Simulation summary

Task: estimate the rev-vdW-DF2 result for solid Dy(thd)3(bipy) (molecular crystal, space group P-1, 2 formula units per primitive cell) (remark: this method missed its lab check on differences between like compounds; this functional's sublimation energies depend on the pseudopotentials).
Answer: static sublimation energy without vibrational contributions 206.7 kJ mol⁻¹, latent heat of sublimation at 298 K 202.4 kJ mol⁻¹, rigid-molecule static sublimation energy (in-crystal molecular geometry) 225.0 kJ mol⁻¹ and energy change upon gas-phase geometry optimization of a molecule extracted from the crystal -18.3 kJ mol⁻¹

Q: What does r2SCAN+rVV10//rev-vdW-DF2 give for the sublimation 1/2 Co2(C8H17N2)4(s) → CoC16H34N4(g) (C8H17N2 has SMILES CC[N-]C(C)=NC(C)(C)C) (molecular crystal, space group P21/c, 4 formula units per primitive cell) (remark: the same calculation in rev-vdW-DF2 missed its lab check on differences between like compounds)?
A: The static sublimation energy without vibrational contributions is 141.2 kJ mol⁻¹ and the enthalpy of sublimation at 298 K, estimated as the static sublimation energy minus 2RT is 136.2 kJ mol⁻¹.

Task: estimate the r2SCAN-D4//rev-vdW-DF2 result for the sublimation Ga2(C4H11OSi)2(CH2SiMe3)4(s) → Ga2(C4H11OSi)2(CH2SiMe3)4(g) (C4H11OSi has SMILES C[Si](C)(C)C[O-], CH2SiMe3 has SMILES C[Si](C)(C)[CH2-]) (molecular crystal, space group P-1, 2 formula units per primitive cell) (remark: the same calculation in rev-vdW-DF2 missed its lab check on differences between like compounds).
Answer: static sublimation energy without vibrational contributions 146.0 kJ mol⁻¹, latent heat of sublimation at 298 K 142.4 kJ mol⁻¹ and van der Waals (D4) contribution to the static-lattice sublimation energy 113.5 kJ mol⁻¹

Q: What does r2SCAN-D4//rev-vdW-DF2 give for solid Hf(C6H6NO)2(OiPr)2 (C6H6NO has SMILES Cc1cccc([O-])n1) (molecular crystal, space group P21/c, 8 formula units per primitive cell, hypothetical packing copied from the Ti analogue) (remark: the same calculation in rev-vdW-DF2 missed its lab check on differences between like compounds)?
A: The static sublimation energy without vibrational contributions is 122.1 kJ mol⁻¹, the enthalpy of sublimation at 298 K, estimated as the static sublimation energy minus 2RT is 117.2 kJ mol⁻¹ and the van der Waals (D4) contribution to the static-lattice sublimation energy is 77.1 kJ mol⁻¹.

Task: estimate the r2SCAN-D4//rev-vdW-DF2 result for the sublimation Ca2(C9H21N2O)2(hmds)2(s) → Ca2(C9H21N2O)2(hmds)2(g) (C9H21N2O has SMILES CCC([O-])(CN(C)C)CN(C)C) (molecular crystal, space group Pbca, 4 formula units per primitive cell, hypothetical packing copied from the Sr analogue) (remark: the same calculation in rev-vdW-DF2 missed its lab check on differences between like compounds).
Answer: static sublimation energy without vibrational contributions 172.8 kJ mol⁻¹, enthalpy of sublimation at 298 K, estimated as the static sublimation energy minus 2RT 167.8 kJ mol⁻¹ and van der Waals (D4) contribution to the static-lattice sublimation energy 124.4 kJ mol⁻¹

Q: What does r2SCAN+rVV10//rev-vdW-DF2 give for solid Sc(C13H28N3)(C5H5)2 (C13H28N3 has SMILES CC(C)N=C([N-]C(C)C)N(C(C)C)C(C)C) (molecular crystal, space group P21/c, 4 formula units per primitive cell, hypothetical packing copied from the Y analogue) (remark: the same calculation in rev-vdW-DF2 missed its lab check on differences between like compounds)?
A: The static sublimation energy without vibrational contributions is 147.1 kJ mol⁻¹ and the enthalpy of sublimation at 298 K, estimated as the static sublimation energy minus 2RT is 142.1 kJ mol⁻¹.

Task: estimate the r2SCAN-D4//rev-vdW-DF2 result for the sublimation 1/2 Zr2(C7H17N2O)2(OEt)6(s) → ZrC13H32N2O4(g) (C7H17N2O has SMILES CN(C)CC([O-])CN(C)C) (molecular crystal, space group P-1, 2 formula units per primitive cell, hypothetical packing copied from the Ti analogue, an ordered model of a disordered crystal) (remark: the same calculation in rev-vdW-DF2 missed its lab check on differences between like compounds).
Answer: static sublimation energy without vibrational contributions 162.6 kJ mol⁻¹ and enthalpy of sublimation at 298 K, estimated as the static sublimation energy minus 2RT 157.7 kJ mol⁻¹